Computed values

Within r²SCAN+rVV10, LaAgSnSe$_{3}$ [Cmcm] is found to have an electron mass parallel to the b-axis of 0.35 m_0, an a-axis electron effective mass of 0.47 m_0 and an electron effective mass m$_{e}$* along the c direction of 1.3 m_0.

CsNiPaSe3 [P21/m] was studied in r²SCAN+rVV10, where its absolute value of the nuclear quadrupole coupling constant of nickel equals 18.5 MHz and its highest NQR transition frequency for Ni equals 10.3 MHz.